First-principles data

Within PBEsol, Mg2PI [R-3m] is found to have a polarization-averaged long-wavelength refractive index of 2.750.
Within PBEsol, ordered In0.5Sc0.5N [R3m, rhombohedral] is found to have a polarization-averaged long-wavelength refractive index of 2.665.
Within PBEsol, CaMg2As2 [P-3m1, trigonal] (P = 3 GPa) is found to have a polarization-averaged long-wavelength refractive index of 3.023.
Within PBEsol, MgZnSe2 [P3m1] is found to have a polarization-averaged long-wavelength refractive index of 2.446.
ScInGaN3 [P3m1, trigonal] was studied in PBEsol, where its polarization-averaged long-wavelength refractive index equals 3.077.
Within PBEsol, CaAgTeF [P4/nmm, tetragonal] is found to have a polarization-averaged long-wavelength refractive index of 2.704.
ordered Sc0.25Ga0.5Al0.25N [P-42m, tetragonal] was studied in PBEsol, where its polarization-averaged long-wavelength refractive index equals 2.450 and its refractive index difference ne − no equals -0.022.
K2PdC2 [P-3m1, trigonal] was studied in PBEsol, where its polarization-averaged long-wavelength refractive index equals 2.381.
Within PBEsol, MgGa2GeN4 [I-4, tetragonal] is found to have a polarization-averaged long-wavelength refractive index of 2.362.
MgZn2SSe2 [I-4m2, tetragonal] was studied in PBEsol, where its polarization-averaged long-wavelength refractive index equals 2.452.